Calculated properties

At the ωB97X-D3(BJ) level, the initial complex formed between NbClF$_4$ and HCl in the gas phase before protolytic cleavage to NbCl$_2$F$_3$ and HF (calculated as a singlet) shows a Nb–F distance (bond broken in the reaction) of 1.87 Å, a Mayer bond index of the Nb-F bond that the reaction cleaves of 0.92, a H–Cl distance (bond broken in the reaction) of 1.29 Å, a Mayer bond index of the H-Cl bond that the reaction cleaves of 0.95, a r_Nb–Cl (bond formed during the reaction) of 2.89 Å and a Nb-Cl Mayer bond order (bond formed by the reaction) of 0.30.
At the ωB97X-D3(BJ) level, an intermediate of the gas-phase insertion NbF5 + GeH2 → Nb(GeH2F)F4 (singlet, with both the old and the new bonds) shows a Nb–F distance (bond broken in the reaction) of 2.22 Å, a Mayer bond index of the Nb-F bond that the reaction cleaves of 0.31, a r_Nb–Ge (bond formed during the reaction) of 2.59 Å, a Nb-Ge Mayer bond order (bond formed by the reaction) of 0.89, a r_Ge–F (bond formed during the reaction) of 1.88 Å and a Ge-F Mayer bond order (bond formed by the reaction) of 0.57.
At the ωB97X-D3(BJ) level, the reactant complex of the gas-phase protolysis Nb(NH2)3F2 + NH3 → Nb(NH2)4F + HF (singlet) shows a Nb–F distance (bond broken in the reaction) of 1.94 Å, a Mayer bond index of the Nb-F bond that the reaction cleaves of 0.81, a H–N distance (bond broken in the reaction) of 1.02 Å, a Mayer bond index of the H-N bond that the reaction cleaves of 0.96, a r_Nb–N (bond formed during the reaction) of 2.38 Å and a Nb-N Mayer bond order (bond formed by the reaction) of 0.35.
At the ωB97X-D3(BJ) level, the transition state for gas-phase ligand exchange between NbF$_5$ and SiCl(CH$_3$)$_3$ to give NbClF$_4$ and SiF(CH$_3$)$_3$ (singlet pathway) shows a Nb-F distance (breaking bond) of 2.03 Å, a Mayer bond order of the scissile niobium–fluorine bond of 0.44, a Si-Cl distance (breaking bond) of 2.56 Å, a Mayer bond order of the scissile silicon–chlorine bond of 0.41, a distance between the Nb and Cl atoms of the bond being made of 2.46 Å and a Mayer bond order of the incipient Nb···Cl bond of 0.67.